With HSEsol, we obtain for Pb2ScTaO6 (Pmm2) a theoretical VBM–CBM gap of 3.42 eV.
With DFT (PBEsol), we obtain for ScTaCoSi$_2$ (C2/m, monoclinic) (pressurized to 4 GPa) a theoretical VBM–CBM gap of 0.00 eV.
With HSE06 hybrid DFT, we obtain for Ca3CuN2O (P4/mmm) a theoretical VBM–CBM gap of 0.00 eV.
With DFT (PBEsol), we obtain for UCo5Si3 (P4/mmm) (+2.25% biaxial strain in the (001) plane) a theoretical VBM–CBM gap of 0.00 eV.
With HSE06 hybrid DFT, we obtain for Ba2AgAu4Sb3 (P-4m2) (+2.25% uniaxial strain along [110], other dimensions held) a theoretical VBM–CBM gap of 0.00 eV.
Calculations on Rb$_2$PdH$_6$ (Fm-3m, cubic) ((001) in-plane biaxial strain of +0.5%) with HSE06 hybrid DFT yield a theoretical VBM–CBM gap of 4.53 eV.
Calculations on ZrSnS$_2$Se$_2$ (P3m1, trigonal) ((0001) in-plane biaxial strain of +2.4%) with rev-vdW-DF2 yield a theoretical VBM–CBM gap of 0.45 eV.
Calculations on SiAsS$_3$ (C2/m, monoclinic) with DFT-LDA yield a theoretical VBM–CBM gap of 1.54 eV.
Calculations on FeCo2Zn3 (Cmmm) with BEEF-vdW yield a theoretical VBM–CBM gap of 0.00 eV.
With B1WC, we obtain for Ag$_2$CuAsO$_4$ (P1, triclinic) a theoretical VBM–CBM gap of 1.04 eV.
Calculations on ScInS$_2$ (P6$_3$/mmc, hexagonal) ((10-10) in-plane biaxial strain of -0.5%) with DFT-LDA yield a theoretical VBM–CBM gap of 0.36 eV.
Calculations on GdMn$_2$Si$_2$ (I4/mmm, tetragonal) (+1.6% (001) biaxial strain, out-of-plane dimension fixed) with PBEsol+SOC yield a theoretical VBM–CBM gap of 0.00 eV.